First-principles data

With the learned potential PET-MAD (on structures that it relaxed and DFT didn't), we obtain for triclinic CsAs4O6F [P1] (ion: Cs, by: vacancy) a migration barrier for Cs by vacancies, by a learned potential of 0.44 eV.